crystal, system, method, remark, result
gaseous MoCl2Br2, name: dibromodichloromolybdenum, ωB97X-D3(BJ), -, zero-point vibrational energy (ZPVE) 0.120 eV; lowest normal-mode frequency (harmonic) 66 cm⁻¹; highest harmonic vibrational frequency 453 cm⁻¹
gaseous SbBr⁻, "doublet, anion of: antimony monobromide", ωB97X-D3(BJ), -, zero-point vibrational energy (ZPVE) 0.013 eV; vibrational constant ω_e 215 cm⁻¹
gaseous SnF3I⁻, "doublet, anion of: trifluoroiodotin", ωB97X-D3(BJ), -, zero-point vibrational energy (ZPVE) 0.148 eV; lowest normal-mode frequency (harmonic) 47 cm⁻¹; highest harmonic vibrational frequency 560 cm⁻¹
gaseous Pd(CO)4, name: tetracarbonylpalladium, ωB97X-D3(BJ), -, zero-point vibrational energy (ZPVE) 0.792 eV
gaseous TaF5(OH2)⁺, "doublet, rearranged, cation of: aquapentafluorotantalum", ωB97X-D3(BJ), -, zero-point vibrational energy (ZPVE) 0.835 eV
gaseous PtBr(CO)⁻, "singlet, anion of: bromo(carbonyl)platinum", ωB97X-D3(BJ), -, zero-point vibrational energy (ZPVE) 0.249 eV; lowest normal-mode frequency (harmonic) 70 cm⁻¹; highest harmonic vibrational frequency 2038 cm⁻¹
gaseous GeMe, name: methylgermanium, ωB97X-D3(BJ), -, zero-point vibrational energy (ZPVE) 0.932 eV; lowest normal-mode frequency (harmonic) 529 cm⁻¹; highest harmonic vibrational frequency 3138 cm⁻¹
gaseous Ta(NH2)2⁺, "triplet, cation of: diamidotantalum", ωB97X-D3(BJ), a ground state's spin is unsure, zero-point vibrational energy (ZPVE) 1.361 eV; lowest normal-mode frequency (harmonic) 52 cm⁻¹; highest harmonic vibrational frequency 3601 cm⁻¹
gaseous Ta(OEt)4, name: tetraethoxotantalum, ωB97X-D3(BJ), -, zero-point vibrational energy (ZPVE) 7.686 eV
gaseous SnH3Me, name: trihydrido(methyl)tin, ωB97X-D3(BJ), -, zero-point vibrational energy (ZPVE) 1.543 eV; lowest normal-mode frequency (harmonic) 118 cm⁻¹; highest harmonic vibrational frequency 3171 cm⁻¹
gaseous MoO2Cl2(NHMe2)⁺, "doublet, in loosely held pieces, cation of: dichloro(dimethylamine)dioxomolybdenum", ωB97X-D3(BJ), -, zero-point vibrational energy (ZPVE) 2.755 eV
gaseous MoO2MeCl⁻, "doublet, anion of: chloro(methyl)dioxomolybdenum", ωB97X-D3(BJ), -, zero-point vibrational energy (ZPVE) 1.159 eV; lowest normal-mode frequency (harmonic) 122 cm⁻¹; highest harmonic vibrational frequency 3120 cm⁻¹
gaseous BaI2⁻, "doublet, anion of: barium diiodide", ωB97X-D3(BJ), -, zero-point vibrational energy (ZPVE) 0.019 eV
gaseous In(NH3), name: ammineindium, ωB97X-D3(BJ), -, zero-point vibrational energy (ZPVE) 0.967 eV; lowest normal-mode frequency (harmonic) 178 cm⁻¹; highest harmonic vibrational frequency 3633 cm⁻¹
gaseous Zr(OtBu)3⁻, "singlet, anion of: tris(tert-butoxo)zirconium", ωB97X-D3(BJ), -, zero-point vibrational energy (ZPVE) 10.223 eV
gaseous Ni(dmamp), name: (1-dimethylamino-2-methyl-2-propoxo)nickel, ωB97X-D3(BJ), -, zero-point vibrational energy (ZPVE) 5.476 eV
gaseous SiCl3Br⁺, "doublet, cation of: bromotrichlorosilane", ωB97X-D3(BJ), -, zero-point vibrational energy (ZPVE) 0.184 eV; lowest normal-mode frequency (harmonic) 105 cm⁻¹; highest harmonic vibrational frequency 730 cm⁻¹
gaseous Ir(cod)⁻, "triplet, anion of: (1,5-cyclooctadiene)iridium", ωB97X-D3(BJ), -, zero-point vibrational energy (ZPVE) 4.928 eV
gaseous RhCl4, name: rhodium tetrachloride, ωB97X-D3(BJ), -, zero-point vibrational energy (ZPVE) 0.134 eV; lowest normal-mode frequency (harmonic) 74 cm⁻¹; highest harmonic vibrational frequency 439 cm⁻¹
gaseous CoO(OH)2, name: dihydroxooxocobalt, ωB97X-D3(BJ), -, zero-point vibrational energy (ZPVE) 0.810 eV; lowest normal-mode frequency (harmonic) 181 cm⁻¹; highest harmonic vibrational frequency 3914 cm⁻¹
gaseous AlH2(NH2)⁻, "doublet, anion of: amidodihydridoaluminium", ωB97X-D3(BJ), the ion is at best metastable, zero-point vibrational energy (ZPVE) 0.990 eV; lowest normal-mode frequency (harmonic) 184 cm⁻¹; highest harmonic vibrational frequency 3628 cm⁻¹
gaseous Hf(NEt2)2⁻, "doublet, anion of: bis(diethylamido)hafnium", ωB97X-D3(BJ), more diffuse functions might bind the anion more, zero-point vibrational energy (ZPVE) 7.519 eV
gaseous GeOCl⁺, "singlet, cation of: chlorooxogermanium", ωB97X-D3(BJ), -, zero-point vibrational energy (ZPVE) 0.120 eV
gaseous Pd(CO)⁺, "doublet, cation of: carbonylpalladium", ωB97X-D3(BJ), -, zero-point vibrational energy (ZPVE) 0.201 eV